Simulation summary

DFT-r2SCAN run on amorphous InGaZnO4 (cooled at 3 K/ps), O atom (bonded to 1 In and 2 Ga; 2.20 Å from the defect) at interstitial H (charge +1; as a hydroxyl; nearest metals Ga at 2.5 Å, In at 2.7 Å, Ga at 2.9 Å, In at 3.1 Å and Zn at 3.1 Å) (remark: such values missed their lab check; a learned potential made the glass; the sign means little, as η is near 1) finished: ¹⁷O C_Q = 3.64 MHz, asymmetry parameter of the nuclear quadrupole interaction = 1
DD-r²SCAN run on alpha-quartz SiO₂, sodium–gallium defect pair (Naᵢ–Ga_{Si}), ground-state structure at each charge state q (remark: not checked against measurements) finished: algebraically smallest eigenvalue of Pij, the elastic dipole tensor, in the 0 charge state (positive if the crystal expands) = 2.6 eV, second-largest principal component of the elastic dipole tensor for charge state 0 (positive if the defect expands the lattice) = 4.2 eV, elastic dipole tensor, max. principal value (q = 0, > 0 for expansion) = 10.4 eV
DFT-HSE06 run on YAG (Y₃Al₅O₁₂) (Ia3̄d), silver dopant on an aluminum site, lattice site of multiplicity 16 and Wyckoff letter a, bonded to 6 O, bond lengths averaging 1.92 Å finished: most positive stable charge state = 2 e, lowest charge state that is stable = -2 e
DFT (LDA) run on antipolar orthorhombic (Pbca) HfO₂ doped with 3.12 cat.% Be, charge-compensated by oxygen vacancies on 1.56% of the O sites, in-plane lattice fixed to the polar phase's (001) plane at -2% biaxial strain, most stable orientation of this phase, one Hf₃₁BeO₆₃ special quasirandom structure (remark: not checked against measurements) finished: ΔE relative to the polar Pca2_1 film = -38.8 meV per formula unit
PBEsol on r²SCAN geometries run on CuAl₂ (I4/mcm), antimony dopant on a copper site, chemical potentials bounded by the elemental phases or spontaneous vacancy formation, competing compounds not considered (remark: not checked against measurements) finished: heat of solution of bulk antimony at the Cu-rich limit = 2.23 eV, heat of solution of bulk antimony at the Al-rich limit = 1.71 eV
r²SCAN-D4/SMD//B3LYP-D4 run on Si-O scission by OH⁻(aq) in SiH(CH₃)₂-OSiH₃ (silylated oxide/low-k cluster model), 3 extra explicit H2O, [etchant] = 1 M, associative pathway (remark: this method missed its lab check) finished: Δ‡G at 25 °C (greatest increase from the reactants or any preceding local minimum) = 53.7 kJ/mol, log10(k_Eyring/s⁻¹) per bond at 25 °C with 1 mol/L etchant = 3.4
DFT-r2SCAN run on alpha-BeO, potassium interstitial, lowest-energy structure on the migration pathway (remark: not checked against measurements) finished: lowest eigenvalue of the elastic dipole tensor in charge state +1, with the Fermi level at the VBM (positive for lattice expansion) = 31.6 eV, middle eigenvalue of the elastic dipole tensor, charge state +1, EF at the valence band maximum (positive for lattice expansion) = 34.9 eV, P1 in the +1 charge state for EF = Ev (elastic dipole principal values ordered P1 ≥ P2 ≥ P3, positive for dilatation of the crystal) = 42.4 eV
B3LYP-D4/C-PCM run on third transition state in the aqueous cleavage of the Si-C bond of SiF3-CH2F (a cluster model of a low-k film, as made or after a plasma) by HF2⁻, 3 further explicit waters, etchant at 1 mol/L, associative path; at this point: Si-C breaks and 2 H transfers finished: length of the Si–C bond to the leaving group = 2.318 Å, imaginary frequency magnitude = 1288 cm⁻¹
RPBE run on phosphorus substituting for cobalt at the coincidence interface of B20-structure CoSi(001) with Ta-terminated TaN(0001) of WC type, area per solute 1.54 nm², supercell with 8:21 surface cells, rotation angle 0°, in-plane strains in TaN of -0.5% and -1.5% (remark: not checked against measurements; an idealized interface, with no sites tried inside the TaN; a lower, rearranged form isn't counted; the interface was relaxed in a higher electronic state; the solute relaxes over 1 Å off that site) finished: E_seg,min (from a substitutional site in bulk CoSi, negative if bound) = -2.54 eV
RPBE//rev-vdW-DF2 run on N2H4 adsorbed on Ir(211) precovered with 1.8 CH2CHCH2 per nm², 1.09 nm² cell (remark: the same calculation in rev-vdW-DF2 missed its lab check on clean surfaces) finished: adsorption energy, with more negative values meaning stronger binding = -0.60 eV, ΔΔE_ads vs. clean surface (positive = weaker binding) = 0.63 eV
optB86b-vdW on r²SCAN geometries run on Hf (P6₃/mmc), vacancy-mediated beryllium diffusion, substituting for Hf, as a complex with a vacant Hf site (remark: not checked against measurements) finished: in-plane migration barrier, (001) plane = 0.80 eV, upper limit on the migration energy for diffusion in all three dimensions = 0.91 eV, E_saddle,max (solute hops) − E_min (solute–vacancy pair) = 0.80 eV, solute–vacancy binding energy (positive = attractive) = -0.02 eV
DD-PBE0 on HSE06 geometries run on m-ZrO₂, nitrogen–magnesium defect pair (N_{O}–Mg_{Zr}), charge 0, spin 1/2, on the O site with 3 Zr at a mean 2.09 Å, about C1 symmetry, nucleus: Zr with 6 O at 2.05 to 2.31 Å and 1 N at 2.26 Å, 2.26 Å from the atom with the most spin (remark: the isotropic part is numerically unsure by about 3 MHz; the isotropic part lacks core polarization) finished: ⁹¹Zr Fermi contact term A_iso = 13.7 MHz
DD-r²SCAN run on monoclinic Ga₂O₃, tantalum dopant on a gallium site, at the Ga site with 6 O neighbors (average distance 2.00 Å), spin moment 0 μB in the +2 charge state and 1 μB in the +1 charge state (remark: the host also self-traps holes; such values missed their lab check) finished: full width at half maximum of the emission band at 0 K for hole capture at charge +1 = 0.58 eV
DFT-HSE06 run on 2H-WSe₂ (P6₃/mmc), molybdenum–chlorine defect pair (Mo_{W}–Cl_{Se}), 2H polytype, at the measured lattice, charge +1, Cs symmetry, local vibrational mode: the only one finished: harmonic vibrational frequency = 343 cm⁻¹
DFT-r2SCAN run on a-In-Zn-O (cation ratio In:Zn = 5:1), O atom (bonded to 3 In and 1 Zn; 2.91 Å from the defect) at an O vacancy holding one H (charge -1; as H on metal; the missing O was bonded to 4 In; nearest metals In at 1.7 Å, In at 2.4 Å, In at 2.4 Å, In at 2.8 Å and Zn at 3.4 Å) (remark: not checked against measurements; a learned potential made the glass; metals trap two of the electrons, and in HSE06 such forms are almost never as stable as charge +1; without the cell's charged background, about 0.2 eV higher per unit of positive charge; with the core hole its sign may differ) finished: initial-state O 1s core-level binding energy shift relative to the O average in the defect-free film = -0.12 eV, ΔEB(O 1s, initial state) with respect to the same site in the defect-free cell = -0.01 eV
rev-vdW-DF2 run on amorphous Al2O3 with 7.2 OH per nm², band of the bend of OH bonded to three Al (the lower in wavenumber of 2 such; one mode per cell) at the reacting site before the step O-H* + HfCl4 → O-HfCl3* + HCl, 1.1 nm² cell (remark: such values missed their lab check in r2SCAN+rVV10; one small patch, and a learned potential made the glass; other bonds also changed, which the equation doesn't show) finished: harmonic frequency = 1119 cm⁻¹
ωB97M-V/SMD//B3LYP-D4 run on aqueous cleavage of the Ge-Ge bond of GeH2-Ge on an edge of a ten-atom cage cut from germanium and capped with H, as on a (100) face (a cluster model of germanium) by HF, direct mechanism with no adduct intermediate, 3 additional explicit waters, etchant concentration 1 mol/L (remark: this method missed its lab check) finished: relative electronic energy of the pre-reactive complex (separated reactants set to zero) = -26.1 kJ/mol, electronic energy of the transition state relative to the separated reactants (Ge-F forms, Ge-Ge breaks and 4 H transfers) = 119.9 kJ/mol, ΔE_elec of the product complex vs. separated reactants = -4.2 kJ/mol
DFT-PBEsol run on Re_2 on clean distorted-cubic TaN(100), unreacted with the surface (remark: the same calculation in r2SCAN+rVV10 missed its lab check; rests on an intact structure that is metastable against reacting with the surface; a soft, vacancy-free slab, unlike the real crystal) finished: E(heaped or upright) − E(flat-lying) = 3.39 eV
DFT-HSE06 run on Si₂CN₄ (Aea2), cobalt dopant on a carbon site (remark: this method missed its lab check) finished: most positive stable charge state = 1 e
ωB97M-V/SMD//B3LYP-D4 with no outer waters run on aqueous conversion of [Y(C4H5O6)(H2O)6]²⁺ (dodecahedral, singlet, ligand bound by 1 alcohol OH and 1 carboxyl O, protonated at alcohol O, carboxyl O and coordinated alcohol O) to [Y(C4H5O6)(H2O)7]²⁺ (dodecahedral, singlet, ligand bound by 1 carboxyl O, protonated at alcohol O ×2 and carboxyl O), balanced by liquid water; ligand, in any protonation state: L-tartrate (remark: not checked against measurements) finished: ΔG⦵ at 25 °C = 20.6 kJ/mol
RPBE on r²SCAN geometries run on Ni₃Si (Pm3̄m), vacancy-mediated platinum diffusion, substituting for Ni, as a complex with a vacant Ni site (remark: not checked against measurements; an upper bound; activation energies built on it missed their lab check) finished: Em (3D) = 1.09 eV, E_saddle,max (solute hops) − E_min (solute–vacancy pair) = 0.89 eV
DFT-PBEsol run on extra F atom at an interstitial site in an m-HfO₂(010) stack between TiN(001) electrodes, O-enriched by 3.7 per nm², in the electrode, 2.3 Å from interface 1, 9.4×10¹³ cm⁻² (remark: one site in one model; the defect moves or rebonds away from this site; not checked against measurements) finished: E_f at the electrode's EF (F₂ molecule reference) = 0.98 eV
rev-vdW-DF2 run on SiClCH₃* dissociating to CH₃* + SiCl* on Si/Ti-terminated C54 TiSi₂(131) in the a < b < c axis convention (remark: not checked against measurements) finished: reaction energy for separately adsorbed reactants and products = 0.14 eV
r²SCAN+rVV10//rev-vdW-DF2 run on deposition of solid W from gaseous W(CH₃)₆ and HCHO by W(CH₃)₆ + 3 HCHO → W + 3 CO + 6 CH₄, with all other species gaseous (remark: this method missed its lab check, putting depositions too far uphill) finished: E_elec(products) − E_elec(reactants) = -6.12 eV, Gibbs free energy change at 200 °C for gaseous reactants and products each at 1 bar = -9.26 eV, Gibbs free energy change at 300 °C for gaseous reactants and products each at 1 bar = -9.89 eV, Gibbs free energy change at 400 °C for gaseous reactants and products each at 1 bar = -10.51 eV